First-principles data

| crystal | symmetry | functional | remark | ΔH_mix relative to MnPtSe₄ (P2/m) and MnPtS₄ (P2/m) [meV per atom] |
|---|---|---|---|---|
| MnPtSe₃S | #6 | DFT (LDA) | doubtful: it includes the strain energy of another functional's geometry | 4.591 |
| MnPtSe₂S₂ | #10 | MACE-MPA-0 (machine-learned potential) | not the ground state; doubtful: it includes the strain energy of another functional's geometry | 4.811 |